Calculated properties

At the r²SCAN level, ZrNbWPd (Immm, orthorhombic) (+2% uniaxial strain along [010]) shows a longest distance from Pd to its first shell of neighbours of 3.385 Å and a mean transverse strain of -0.642 %.